Computed values

orthorhombic Sr2GaAlSe5 in Cmc2_1, Mg-for-Ga substitution (MgGa); r2SCAN+rVV10 with HSE06 band edges (remark: further charges may be stable); 300 K emission peak width (FWHM) for capture of a CBM electron by the 0 charge state 0.46 eV